{"formula": "Sn4Ni", "sg": "I4/mmm", "case": "biaxially strained by +1.2% in the (001) plane", "xc": "HSE06", "computed bandgap [eV]": 0.0}
{"formula": "SnLa", "sg": "Cmcm", "xc": "SG4", "remark": "without LO-TO splitting", "highest phonon wavenumber at q = 0 (without LO–TO splitting) [cm⁻¹]": 149}